Calculated properties

TlGaTeSe [Amm2]
functional: r²SCAN
harmonic mean of the directional hole effective masses: 0.487 m₀

Ta2LiNaO6 [R3, No. 146], +1.5% uniaxial strain along [1-100]
functional: GGA-PBEsol
remark: doubtful: the k-points may have missed a band edge, or a crossing of bands
harmonic mean of the directional hole effective masses: 2.658 m₀

NiPtFe6 [P4/mmm, No. 123]
functional: rSCAN
magnetization M: 2.34 μB per atom

ReMoTe4 [P-6m2, No. 187]
functional: DFT-LDA
volume per atom: 24.3 Å³ per atom